Simulation summary

CaAl2PtPb (Fmm2) / HSE06 / theoretical band gap: 0.00 eV
monoclinic K2HSCl (P21/m, monoclinic) / PET-MAD-S 1.6 (machine-learned potential) (remark: without LO-TO splitting) / highest-frequency Γ mode without LO–TO splitting: 2632 cm-1
monoclinic Ag2CuSiSSe3 (Cm, monoclinic) / r²SCAN / lowest zone-center optical phonon frequency (negative if imaginary): 42.31 cm-1
triclinic Al7P4SbAs2 (P1, triclinic) / r2SCAN+SOC / hole eff. mass (directional harmonic avg.): 0.342 m₀ / energy of mixing ΔE_mix (reference states: Al7P4Sb3 and Al7P4As3, both in space group R3): 5.785 meV atom⁻¹
tetragonal MgAg2SiS4 (I-42m, tetragonal) / GGA-PBEsol / lowest zone-center optical phonon frequency (negative if imaginary): 50.71 cm-1 / one-third of the trace of the high-frequency dielectric tensor: 6.158 / long-wavelength index of refraction (isotropic average): 2.482 / signed birefringence (n_ε − n_ω): 0.141
monoclinic ordered In0.5Ga0.25Al0.25As0.75P0.25 (Cm, monoclinic), (001) biaxial strain, ε = -2% / r2SCAN+SOC / theoretical minimum direct band gap: 0.907 eV
Cr2Mn3Al (P4/mmm), +3% biaxial strain in the (001) plane, other dimensions held / MACE-MPA-0 (machine-learned potential) / lowest zone-center optical phonon frequency (negative if imaginary): 113.0 cm-1
W2TiSiC4 (P3m1), +1% biaxial strain in the (0001) plane / HISS / near-Fermi-level density of states (DOS, window half-width ≈ 0.2 eV): 0.357 states/eV per atom / strain-induced change in total energy: 2.905 meV atom⁻¹ / mean in-plane stress σ_∥ (positive = tensile): 3.859 GPa